First-principles data

Crystal	Case	Theory	Remark	Result
gaseous ScCp2	name: bis(cyclopentadienyl)scandium	ωB97M-V//ωB97X-D3(BJ)	a ground state's spin is unsure; more diffuse functions might bind the anion more; the ion is at best metastable	Sc 4s share of the extra electron's orbital in the relaxed anion 32 %; Sc 3d share of the extra electron's orbital in the relaxed anion 22 %; C 2p share of the extra electron's orbital in the relaxed anion 4 %; share of the extra electron's orbital in the relaxed anion that lies outside the free atoms' occupied shells 40 %; root-mean-square radius of the extra electron's orbital in the relaxed anion 3.6 Å
gaseous ScH2	name: scandium dihydride	ωB97M-V//ωB97X-D3(BJ)	spin-contaminated	Sc 4s share of the extra electron's orbital in the relaxed anion 41 %; Sc 3d share of the extra electron's orbital in the relaxed anion 14 %; H 1s share of the extra electron's orbital in the relaxed anion 10 %; share of the extra electron's orbital in the relaxed anion that lies outside the free atoms' occupied shells 35 %; root-mean-square radius of the extra electron's orbital in the relaxed anion 2.6 Å